Simulation summary

HSE06+rVV10 on r2SCAN+rVV10 geometries predicts that single Al atom on suspended pristine single-layer 1H-WSe<sub>2</sub>, 2% biaxial tension applied (remark: the same calculation in r2SCAN+rVV10 missed its lab check; the saddle is unconfirmed) has a transition-state energy relative to the isolated atom, for passage through the sheet of 0.42 eV. rev-vdW-DF2 predicts that the reaction Ta((CH3)3CN)(N(CH3)2)* → Ta((CH3)3CN)* + N(CH3)2* on N-terminated ε-TaN(10-11) (remark: this method puts whole depositions too far uphill) has a ΔE<sub>rxn</sub> (species adsorbed separately) of 0.38 eV. rev-vdW-DF2 predicts that an adlayer of RhCp on Rh(211) (lateral cell area: 1.07 nm²) (remark: not checked against measurements) has an E<sub>f</sub> per adsorbate at 0.9 nm⁻² (average, referenced to Rh(s), CH<sub>4</sub>(g) and H<sub>2</sub>(g)) of 4.08 eV, an E<sub>f</sub> per adsorbate at 1.9 nm⁻² (average, referenced to Rh(s), CH<sub>4</sub>(g) and H<sub>2</sub>(g)) of 4.10 eV, an E<sub>f</sub> per adsorbate at 2.8 nm⁻² (average, referenced to Rh(s), CH<sub>4</sub>(g) and H<sub>2</sub>(g)) of 4.23 eV and an E<sub>f</sub> per adsorbate at 3.7 nm⁻² (average, referenced to Rh(s), CH<sub>4</sub>(g) and H<sub>2</sub>(g)) of 4.52 eV. r2SCAN+rVV10//rev-vdW-DF2 predicts that the bond-breaking step that turns adsorbed Hf(NH<sub>3</sub>)Cl<sub>4</sub> into adsorbed Hf(NH<sub>2</sub>)Cl<sub>4</sub> plus hydrogen adatom on Hf/N-terminated HfN(100) (remark: this method puts whole depositions too far uphill; the program warned about an electronic state) has a ΔE<sub>rxn</sub> (species adsorbed separately) of -0.82 eV. rev-vdW-DF2//r2SCAN+rVV10 predicts that the reaction HF(g) → F(surface) + 1/2 H2(g) on Cu(110) + 11.2 F/nm² (adsorbed on the bare surface) (A = 0.72 nm² per surface cell) (remark: r2SCAN+rVV10 missed its lab check; a rebuilt layer, which a real surface needn't reach) has a mean energy change of the reaction on going from zero to this coverage of -0.09 eV. harmonic transition-state theory on r2SCAN+rVV10//rev-vdW-DF2 gives the step with initial state cyclo[C(CH(CH<sub>3</sub>)<sub>2</sub>)CHCC(CH<sub>3</sub>)(O)CHCH]* and final state cyclo[C(CH(CH<sub>2</sub>)(CH<sub>3</sub>))CHCC(CH<sub>3</sub>)(O)CHCH]* + H* on Ru (10-15) (remark: the same calculation in rev-vdW-DF2 missed its lab check on barriers) a lg(k<sub>fwd</sub>/s⁻¹) at 200 °C of 10.3, a lg(k<sub>fwd</sub>/s⁻¹) at 300 °C of 10.8, a lg(k<sub>fwd</sub>/s⁻¹) at 400 °C of 11.1 and a log10 k<sub>b</sub> (s⁻¹ per site, unit coverages) at 300 °C of 6.0. DFT (r2SCAN) gives an O atom (bonded to 1 In, 1 Ga and 1 Zn; 3.70 Å from the defect) at an O vacancy (charge +2; the missing O was bonded to 1 In, 1 Ga and 1 Zn; nearest metals Ga at 2.1 Å, In at 2.4 Å, Zn at 2.4 Å, Zn at 2.8 Å and In at 3.2 Å) in InGaZnO<sub>4</sub> (amorphous, low density, 5.24 g/cm³) (remark: such values missed their lab check; a learned potential made the glass) a ¹⁷O quadrupole coupling constant (C_Q) of 4.83 MHz and an asymmetry parameter of the nuclear quadrupole interaction of 0.66. r2SCAN + defect scattering theory predicts that off-center Ca on the Al site in Al<sub>4</sub>Ca in I4/mmm (crystallographic Al site with multiplicity 4 and Wyckoff letter e) (remark: not checked against measurements; may depend on the cell's size) has a direction-averaged residual resistivity per atomic percent in the dilute limit of 44.8 μΩ cm per at.%, a residual resistivity increase per at.% of defects along [100], dilute limit of 27.7 μΩ cm per at.% and a residual resistivity increase per at.% of defects along [001], dilute limit of 78.9 μΩ cm per at.%. scalar-relativistic r2SCAN gives an isolated pair of neutral Sn and Tl atoms (lowest electronic state found, the interaction energy over the bare nuclei's repulsion) (remark: not checked against measurements) a screening function at an interatomic distance of 0.9 Å of 0.00839, a screening function at an interatomic distance of 1 Å of 0.00596 and a screening function at an interatomic distance of 1.1 Å of 0.00422. B2GP-PLYP-D3(BJ)//ωB97X-D3(BJ) gives the gas-phase ion-pair formation e⁻ + Si(OH)3(OEt) → Si(OH)2(OEt)⁺ + OH⁻ + e⁻ (remark: not checked against measurements) a thermodynamic threshold energy at 0 K of 10.39 eV. BEEF-vdW on rev-vdW-DF2 geometries predicts that an ordered monolayer of the phosphonic acid C12H27O3P (R-PO(OH)2 → RPO3* + H2, R = dodecyl) on pristine (110) facet of W (3.54 molecules per square nanometre, with 1 in the computational cell) (remark: this kind of calculation missed its lab check; such changes were mostly too negative) has a work function change upon coating of -1.49 eV. RPBE//r2SCAN+rVV10 predicts that the removal of one surface atom as Al(g) on initially bare Al(110), after adsorbing 13.3 S per nm² (0.90 nm² cell) (remark: not checked against measurements; a rebuilt layer, which a real surface needn't reach; an upper bound) has an energy of removal at the most favourable site found, using surface ligands where any are needed of 4.01 eV.